DFT results

NaFe2Cl7 [C2/c]
functional: r2SCAN+U+rVV10
formation energy from the elements: -1.21 eV per atom

CaSn [Pm-3m]
functional: PBE
atomic volume: 29.0 A^3/atom